Computed values

With PET-OMat-S (machine-learned potential), we obtain for Au2Ni2In in #156 a lowest zone-center optical phonon frequency (negative if imaginary) of 12.76 1/cm. Calculations on NaBiO2 in C2/c with r²SCAN yield a lowest zone-center optical phonon frequency (negative if imaginary) of 75.77 1/cm. With PET-OMat-S (machine-learned potential), we obtain for ZnRuP2 in #160 a lowest zone-center optical phonon frequency (negative if imaginary) of 52.19 1/cm. Calculations on 1T-hafnium(IV) sulfide ((0001) plane strained biaxially by +3%) with PBE+D3(BJ) yield a lowest zone-center optical phonon frequency (negative if imaginary) of 148.2 1/cm. With PBE, we obtain for CdHg2Te3 in #5 (under uniaxial strain of +3% in the [100] direction, other dimensions fixed) a lowest zone-center optical phonon frequency (negative if imaginary) of 17.85 1/cm. With PBE, we obtain for ordered MgS0.5Se0.5 in #123 a lowest zone-center optical phonon frequency (negative if imaginary) of 107.0 1/cm. Calculations on CsSnI2Br in #123 (+2.4% biaxial (001) strain at constant perpendicular cell length) with MACE-MPA-0+D3(BJ) (machine-learned potential) yield a lowest zone-center optical phonon frequency (negative if imaginary) of -29.55 1/cm. Calculations on a two-dimensional (2D) nanosheet of indium(II) sulfide with SevenNet-l3i5 (machine-learned potential) yield a lowest zone-center optical phonon frequency (negative if imaginary) of 35.33 1/cm. Calculations on GeSnO3 in #38 (P = 2.5 GPa) with PET-OMat-S (machine-learned potential) yield a lowest zone-center optical phonon frequency (negative if imaginary) of -216.6 1/cm. Calculations on RbLuO2 in #166 with r²SCAN yield a lowest zone-center optical phonon frequency (negative if imaginary) of 72.97 1/cm. With PET-OMat-S (machine-learned potential), we obtain for Pb2CdSe3 in #71 a lowest zone-center optical phonon frequency (negative if imaginary) of -41.13 1/cm. Calculations on Li2Pd in #191 with PET-OMat-S (machine-learned potential) yield a lowest zone-center optical phonon frequency (negative if imaginary) of -125.2 1/cm. With PBE, we obtain for cubic barium zirconium oxide in #221 a lowest zone-center optical phonon frequency (negative if imaginary) of 93.98 1/cm. Calculations on Ru2CoAg in #47 with MACE-MPA-0 (machine-learned potential) yield a lowest zone-center optical phonon frequency (negative if imaginary) of 111.4 1/cm. With PET-OMAD-S (machine-learned potential), we obtain for Sc3InAl2N6 in #8 a lowest zone-center optical phonon frequency (negative if imaginary) of 98.43 1/cm. Calculations on rubidium tetrachloroplatinate(II) in #123 with PET-OMAD-S (machine-learned potential) yield a lowest zone-center optical phonon frequency (negative if imaginary) of 62.83 1/cm. With PBE, we obtain for niobium(III) nitride in #109 a lowest zone-center optical phonon frequency (negative if imaginary) of 216.7 1/cm. With MACE-MPA-0 (machine-learned potential), we obtain for ZnCdO2 in P4/mmm (+2.4% biaxial strain in the (100) plane) a lowest zone-center optical phonon frequency (negative if imaginary) of -150.2 1/cm. With PBEsol, we obtain for TiSi2O6 in #5 ((100) plane strained biaxially by +1%) a lowest zone-center optical phonon frequency (negative if imaginary) of 74.44 1/cm, an ε∞ (isotropic average) of 2.857 and a direction-averaged n(0) of 1.690. Calculations on Ni2PtPd in P4/mmm with EAM (force field) yield a lowest zone-center optical phonon frequency (negative if imaginary) of 90.82 1/cm. With rev-vdW-DF2, we obtain for PbFCl-type bismuthyl bromide (uniaxially strained by -0.75% along [100]) a lowest zone-center optical phonon frequency (negative if imaginary) of 65.01 1/cm. Calculations on RbO4Cl in F-43m with PBEsol+D3(BJ) yield a lowest zone-center optical phonon frequency (negative if imaginary) of 11.01 1/cm. Calculations on ordered AlAs0.75Sb0.25 in #8 ((010) plane strained biaxially by +3%) with PBEsol yield a lowest zone-center optical phonon frequency (negative if imaginary) of 61.02 1/cm. Calculations on trigonal tellurium in #152 with LDA yield a lowest zone-center optical phonon frequency (negative if imaginary) of 79.24 1/cm. With MACE-MPA-0 (machine-learned potential), we obtain for α-scandium ((10-10) plane strained biaxially by +2.25%) a lowest zone-center optical phonon frequency (negative if imaginary) of 129.9 1/cm. Calculations on FeRhNi2 in Pmm2 with MACE-MPA-0 (machine-learned potential) yield a lowest zone-center optical phonon frequency (negative if imaginary) of 126.7 1/cm. With MACE-MPA-0 (machine-learned potential), we obtain for zirconium silicon sulfide in #129 ((001) plane strained biaxially by +0.5%) a lowest zone-center optical phonon frequency (negative if imaginary) of 140.3 1/cm. With PBEsol, we obtain for ordered Hf0.5Zr0.5S2 in #125 a lowest zone-center optical phonon frequency (negative if imaginary) of -56.92 1/cm. With PET-OMat-S (machine-learned potential), we obtain for Mn2PtNi5 in P4/mmm a lowest zone-center optical phonon frequency (negative if imaginary) of 120.0 1/cm. Calculations on Ga2Al3N4As in #160 with PET-OMAD-S (machine-learned potential) yield a lowest zone-center optical phonon frequency (negative if imaginary) of 66.64 1/cm. With LAK, we obtain for wurtzite gallium monoarsenide in #186 a lowest zone-center optical phonon frequency (negative if imaginary) of 113.1 1/cm. Calculations on PbCdTe2 in P3m1 with PBEsol yield a lowest zone-center optical phonon frequency (negative if imaginary) of 10.07 1/cm.